With PBEsol, we obtain for B at the Σ5 (310)[001] symmetric tilt grain boundary in fcc Cu (segregant areal density 1.24 nm^-2) (remark: the same calculation in r2SCAN missed its lab check) a segregation energy from its most stable site in bulk Cu (negative if bound) (most stable site) of -1.72 eV.